Simulation summary

DD-PBE0 on HSE06 geometries predicts that the point defect Ti_Hf in baddeleyite-type hafnium oxide (charge -1, spin 1/2, about C1 symmetry, nucleus: O with 2 Hf at 2.02 to 2.04 Å and 1 Ti at 2.06 Å, 2.06 Å from the atom with the most spin) has an isotropic ¹⁷O HFCC of 2.75 MHz, an anisotropic part b of the ¹⁷O hyperfine interaction (A∥ = a_iso + 2b) of -1.06 MHz, a ¹⁷O quadrupolar coupling constant C_Q of 0.63 MHz and an atomic spin population (Voronoi partitioning) of 0.000 electrons.